{"compound": "tetragonal ZnCdGeSe4", "space_group": "I-4", "system": "-1.5% biaxial strain in the (001) plane", "method": "DFT (r2SCAN)", "atomic volume [Å^3/atom]": 25.4}
{"compound": "tetragonal Ag-Co-Ni-Al compound Ag2CoNiAl4", "space_group": "P4mm", "system": "on the lattice of Ru2CoNiAl4", "method": "DFT-PBEsol", "elastic stiffness constant C13 [GPa]": 195.2, "elastic stiffness constant C33 [GPa]": 277.5, "elastic stiffness constant C44 [GPa]": 128.0, "maximum local spin moment [μB]": 0.567, "νH": 0.346, "longitudinal sound velocity vl (polycrystalline) [km s⁻¹]": 6.519}
{"compound": "orthorhombic V-Pb compound V3Pb", "space_group": "Cmcm", "method": "hybrid DFT (HSE06)", "calculated bandgap [eV]": 0.00, "observed": "V3Pb (A15, Pm-3n): band gap = 0 eV (a metal, no gap)"}
{"compound": "Fe2Pd3Pt2Ni", "space_group": "Amm2", "method": "EAM (force field)", "G_VRH [GPa]": 57.35, "Young's modulus (Voigt–Reuss–Hill average) [GPa]": 156.3, "νH": 0.363, "longitudinal sound velocity vl (polycrystalline) [km s⁻¹]": 4.428, "transverse acoustic velocity vT in polycrystalline form [km s⁻¹]": 2.056, "Debye temperature (elastic) [K]": 289.8}
{"compound": "tetragonal Mo-Cu compound MoCu2", "space_group": "I4/mmm", "method": "DFT (r2SCAN)", "theoretical density [g/cm^3]": 9.605, "avg. NN distance rNN [angstrom]": 2.547, "a [angstrom]": 2.619, "c-axis lattice parameter [angstrom]": 11.25, "⟨d⟩ from the Cu site to its 12 NNs [angstrom]": 2.610}
{"compound": "trigonal Zn5Hg3S5Se3", "space_group": "P3m1", "method": "Stillinger-Weber (force field)", "remark": "without LO-TO splitting", "highest-frequency Γ mode without LO–TO splitting [cm^-1]": 449}
{"compound": "tetragonal Y-Cu-Zn-Ga compound Y2CuZn4Ga3", "space_group": "P-4m2", "system": "-1% biaxial strain in the (100) plane", "method": "SevenNet-0 (machine-learned potential)", "atomic volume [Å^3/atom]": 17.9}
{"compound": "rhombohedral Ga4In3Sb4As3", "space_group": "R3m", "system": "+3.6% biaxial strain in the (0001) plane, other dimensions held", "method": "DFT-PBEsol", "calculated bandgap [eV]": 0.00}
{"compound": "tetragonal Mn-V-Co compound Mn14VCo", "space_group": "P4/mmm", "method": "DFT-PBEsol", "theoretical density [g/cm^3]": 8.708, "avg. NN distance rNN [angstrom]": 2.424, "a [angstrom]": 4.929, "c-axis lattice parameter [angstrom]": 6.900, "⟨d⟩ from the V site to its 12 NNs [angstrom]": 2.489}
{"compound": "monoclinic InGeS3", "space_group": "C2/m", "system": "at 0.5 GPa", "method": "r2SCAN+D3(BJ)", "remark": "doubtful", "hole effective mass (harmonic mean over directions) [mₑ]": 0.814}
{"compound": "Ca2MnSbO6", "space_group": "C2/m", "method": "PET-OMat-S+D3(BJ) (machine-learned potential)", "remark": "not the ground state", "G_VRH [GPa]": 65.68, "Young's modulus (Voigt–Reuss–Hill average) [GPa]": 169.8, "νH": 0.293, "longitudinal sound velocity vl (polycrystalline) [km s⁻¹]": 6.790, "transverse acoustic velocity vT in polycrystalline form [km s⁻¹]": 3.675, "Debye temperature (elastic) [K]": 532.6}
{"compound": "monoclinic ZnSc2SnN4 (zinc scandium tin nitride)", "space_group": "Pm", "method": "DFT (r2SCAN)", "remark": "doubtful", "hole effective mass (harmonic mean over directions) [mₑ]": 3.738}
{"compound": "cubic TiS2 (titanium sulfide)", "space_group": "Pa-3", "method": "rSCAN", "remark": "doubtful: it includes the strain energy of another functional's geometry", "formation energy per atom [eV atom⁻¹]": -1.20, "observed": "TiS2 (P-3m1): formation enthalpy = -1.385 eV/atom (298.15 K)"}
{"compound": "monoclinic VBaAs2O8", "space_group": "C2/m", "system": "+1% biaxial strain in the (001) plane", "method": "MVS", "net magnetic moment μ [Bohr magnetons per atom]": 0.08}
{"compound": "orthorhombic La-In-Al-Tl compound La8In6AlTl", "space_group": "Fmm2", "method": "DFT-PBEsol", "formation energy per atom [eV atom⁻¹]": -0.44}
{"compound": "tetragonal V-Ru compound V2Ru", "space_group": "I4/mmm", "method": "DFT (LDA)", "remark": "without LO-TO splitting", "highest-frequency Γ mode without LO–TO splitting [cm^-1]": 360}
{"compound": "tetragonal ZrPb2O2Se2", "space_group": "I4/mmm", "system": "+3% uniaxial strain along [110]", "method": "r2SCAN+SOC", "atomic volume [Å^3/atom]": 20.8}
{"compound": "orthorhombic Ba-Zn compound BaZn2", "space_group": "Imma", "method": "DFT-PBEsol", "compression modulus [GPa]": 34}
{"compound": "rhombohedral Lu-Hf-Zn-Al compound Lu3HfZn2Al6", "space_group": "R3m", "method": "PET-OMat-S (machine-learned potential)", "remark": "without LO-TO splitting", "highest-frequency Γ mode without LO–TO splitting [cm^-1]": 412}
{"compound": "orthorhombic Mn-Cr compound Mn5Cr", "space_group": "Cmmm", "method": "SevenNet-0 (machine-learned potential)", "lowest optical phonon frequency at Γ (imaginary shown as negative) [cm^-1]": 37.11}
{"compound": "orthorhombic C2Cl4N3P", "space_group": "Cmcm", "method": "rVV10", "atomic volume [Å^3/atom]": 19.0}
{"compound": "tetragonal Mo-Cr-Mn compound Mo4CrMn3", "space_group": "P4/mmm", "system": "+3% biaxial strain in the (001) plane", "method": "DFT-PBEsol", "atomic volume [Å^3/atom]": 13.4}
{"compound": "ZrTi2Pt3Si3", "space_group": "P3m1", "system": "-2% biaxial strain in the (0001) plane", "method": "PET-OMat-S+D3(BJ) (machine-learned potential)", "atomic volume [Å^3/atom]": 16.8}
{"compound": "monoclinic W2AlInS8 (tungsten aluminum indium sulfide)", "space_group": "Cm", "method": "SevenNet-0 (machine-learned potential)", "atomic volume [Å^3/atom]": 20.9}
{"compound": "rock-salt CdTe", "space_group": "Fm-3m", "method": "SCAN", "calculated bandgap [eV]": 0.00, "observed": "CdTe (phase not stated): band gap = 1.5 eV (bulk crystal)"}
{"compound": "trigonal WSTe", "space_group": "P3m1", "method": "r2SCAN+rVV10", "theoretical density [g/cm^3]": 8.744, "avg. NN distance rNN [angstrom]": 2.525, "a [angstrom]": 3.340, "c-axis lattice parameter [angstrom]": 20.26, "⟨d⟩ from the W site to its 3 NNs [angstrom]": 2.407}
{"compound": "triclinic C14H16N2O6", "space_group": "P-1", "system": "at 4 GPa", "method": "r2SCAN+D3(BJ)", "remark": "doubtful", "electron effective mass [mₑ]": 3.34}
{"compound": "hexagonal Sc-Fe-Al compound Sc6FeAl2", "space_group": "P-62m", "method": "SOGGA", "calculated bandgap [eV]": 0.00}
{"compound": "SiHF3", "space_group": "P63", "system": "at 8 GPa", "method": "rVV10", "calculated bandgap [eV]": 8.33}
{"compound": "orthorhombic Al2STe2", "space_group": "Imm2", "method": "DFT (r2SCAN)", "remark": "doubtful", "electron effective mass [mₑ]": 0.37}
{"compound": "monoclinic Al3In3As4P2", "space_group": "Cm", "system": "at 0.5 GPa", "method": "hybrid DFT (HSE06)", "calculated bandgap [eV]": 1.71}
{"compound": "tetragonal Sr2CaRuO6 (strontium calcium ruthenium oxide)", "space_group": "I4/m", "system": "-1.6% biaxial strain in the (001) plane", "method": "DFT (r2SCAN)", "strain along the (001) plane normal [%]": 1.133}